DFT results

Task: estimate the HSE06 result for RbSr2BiO5 (P21/c, monoclinic).
Answer: frequency ω of the mode with the highest IR intensity at the HSE06 level 267 1/cm, HSE06 integrated intensity of the strongest infrared band 733 km/mol per formula unit, ΣI_IR/V (all modes, HSE06) 28.69 km/mol per Å³, HSE06 IR intensity ratio I_max/ΣI 15 % and highest Γ-point phonon frequency without LO–TO splitting (HSE06) 611 1/cm

Q: What does r²SCAN give for Zr6Co23 (Fm-3m)?
A: The largest atomic magnetic moment is 2.15 μB, the saturation magnetic polarisation Js is 1.02 T, the unsigned degree of spin polarisation at EF is 23 % and the energy advantage of parallel spin alignment over the best alternative arrangement is 54 meV per magnetic atom.

Q: What does r²SCAN+U give for yttrium chromite (YCrO3) (Pnma, orthorhombic)?
A: The largest atomic magnetic moment is 2.38 μB, the saturation magnetic polarisation Js is 0.00 T and the energy advantage of parallel spin alignment over the best alternative arrangement is -25 meV per magnetic atom.
Experimentally, it has an ordered moment of 2.96 μB (for Cr, 4.2 K).

Q: What does strained cells' levels (r²SCAN, without spin-orbit coupling) give for chalcopyrite CuGaTe2 (I-42d)?
A: The deformation potential constant for holes is 2.4 eV.

Task: estimate the r²SCAN result for the (10-12) facet of Y5Ge3 (P63/mcm, hexagonal).
Answer: work function φ 3.40 eV

Task: estimate the r²SCAN result for Fe4CoAl5 (P4/mmm).
Answer: volume 12.5 Å³ per atom

Task: estimate the Boltzmann equation in r²SCAN result for Ti4InAlN2 (P-3m1).
Answer: relative coherence contribution to the lattice thermal conductivity at 300 K (BTE, r2SCAN) 0.74 % and average frequency-normalised phonon broadening at 300 K at the r2SCAN level 0.6 %

Task: estimate the r²SCAN result for Sc4GaS2 (Cmcm, orthorhombic).
Answer: unscreened plasma frequency ωp from the r²SCAN functional 2.45 eV, r2SCAN square-wire resistivity ρ (w = 8 nm, T = 300 K) 73.3 micro-ohm cm, ρph(77 K) from Ziman's resistivity formula 14.54 micro-ohm cm, Drude relaxation time at 300 K (r2SCAN) 9.0 fs, r2SCAN phonon-limited TCR at 300 K 0.366 % per K and resistivity anisotropy ρ_max/ρ_min (r2SCAN) 3.03

Task: estimate the HSE06 result for PbFCl-type gadolinium oxychloride.
Answer: calculated E_gap 6.15 eV

Task: estimate the r²SCANh result for KGaTe2 (I-42d, tetragonal).
Answer: calculated E_gap 2.33 eV

Q: What does r²SCAN give for kesterite-type Ag2ZnGeS4?
A: The phonon thermal conductivity κph in the direction where it is highest, from the Boltzmann equation with r2SCAN at 300 K is 0.77 W/m·K.

Q: What does Meep, on r²SCAN give for Zr2MoRu (Fm-3m, cubic)?
A: The wire grid polarizer contrast ratio at 365 nm is 39.0 dB and the WGP transmittance at 365 nm is 65 %.